Simulation summary

orthorhombic Co1 Ni3 Ru1 Si10 (Imm2, orthorhombic) / r2SCAN meta-GGA / mean distance from Ru to its 8 nearest neighbours 2.414 Å
cubic Li1 Mg2 Pt1 (110) (Fm-3m, cubic), 11.3 Å thin film / DFT (PBEsol) / mean distance to the nearest neighbour 2.702 Å / distance between the film's outermost nuclei 9.111 Å / shortest distance between two atoms 2.619 Å
monoclinic As1 O8 P1 Sb2 (Pm, monoclinic) / PBE+D3(BJ) (remark: doubtful) / mean distance from As to its 4 nearest neighbours 1.716 Å
cubic Ag3 Pt1 (111) (Pm-3m, cubic), 9.3 Å thin film / PW91 (remark: doubtful: it includes the strain energy of another functional's geometry) / surface energy 0.87 J/m2
rock salt TiN (110) (Fm-3m, cubic), 4.5 Å thin film / PET-OMAD-S (machine-learned potential) / surface energy 3.17 J/m2
ilmenite NiTiO3 (R-3), neutral Ti vacancy, 40-atom cell / r2SCAN meta-GGA (remark: not the ground state) / computed gap between filled and empty levels 0.000 eV
orthorhombic N2 Na3 O6 P1 (Imm2, orthorhombic) / SevenNet-0 (machine-learned potential) / formation energy -1.18 eV/atom
orthorhombic ordered W0.5Mo0.5 (010) (Cmmm, orthorhombic), 11.1 Å thin film / DFT (PBEsol) / density of states within about 0.2 eV of the Fermi level 0.729 states/eV per atom
monoclinic Cd4 S1 Se4 Zn1 (Cm, monoclinic) / PET-OMAD-S (machine-learned potential) / volume 26.1 Å³/atom
monoclinic Ga1 In1 N12 Sc10 (C2/m, monoclinic) / PET-OMAD-S (machine-learned potential) / formation energy -1.73 eV/atom
GaAlO3 (R3), Cl substituting for O (site 2 of 2), 1 in 24 / DFT (PBE) (remark: doubtful: it includes the strain energy of another functional's geometry) / substitution energy 4.87 eV
cubic Li2S (111), 9.9 Å thin film / DFT-LDA / computed band gap 3.50 eV
monoclinic Bi2 In1 S2 Sb1 Te4 (Pm, monoclinic), 2D sheet, layer count 3 / vdW-DF-cx (remark: doubtful) / electron affinity 4.55 eV
tetragonal Pt1 Rh1 (101) (P4/mmm, tetragonal), 6.8 Å thin film / r2SCAN+SOC / work function 5.41 eV
monoclinic ordered Hf0.5Zr0.5Si (P21/m, monoclinic) / PET-MAD-S 1.6 (machine-learned potential) / lowest optical phonon at the zone centre (negative if imaginary) 112.6 cm⁻¹
BaSr2Ti3O9 (P-3m1) / DFT (PBE) / computed widest gap near the Fermi level 1.760 eV / computed gap between filled and empty levels 1.760 eV
orthorhombic B2 Co1 Ni3 (110) (Fmm2, orthorhombic), 7.3 Å thin film / DFT (PBE) / work function 4.80 eV
cubic ordered InAs0.75P0.25 (P-43m, cubic), Ge dopant on an As site (Ge_As), 1 in every 12 substituted / PBE+D3(BJ) (remark: doubtful: it includes the strain energy of another functional's geometry) / substitution energy 1.15 eV
lithium niobate-type MgTiO3 / DFT (PBEsol) / hole mass (harmonic mean over directions) 1.811 m_e / shear modulus (Hill average) 84.87 GPa / Young's modulus (Hill average) 218.8 GPa / elastic constant C11 321.2 GPa / elastic constant C12 130.2 GPa / elastic constant C13 99.70 GPa
B2 NiMn (Pm-3m) / DFT (PBE) / density of states within about 0.4 eV of the Fermi level 0.764 states/eV per atom / spin polarisation near the Fermi level -42.58 % / largest spin moment on one atom 3.400 μB
monoclinic ordered Mg0.5Zn0.5O (Cm, monoclinic), Al dopant on a Mg site (Al_Mg) (site 1 of 2), 1 in every 9 substituted / r2SCAN meta-GGA / substitution energy 0.12 eV
cubic Co1 S1 Sb1 (001) (P213, cubic), 11.7 Å thin film / DFT (PBE) / surface energy 0.84 J/m2
orthorhombic Ag1 Co1 Cu3 (010) (Imm2, orthorhombic), 5.5 Å thin film / DFT (PBE) (remark: doubtful) / density of states within about 0.2 eV of the Fermi level 0.925 states/eV per atom
CdAs2 (I4122), Al substituting for Cd, 1 in 8 / DFT-LDA / computed gap between filled and empty levels 0.000 eV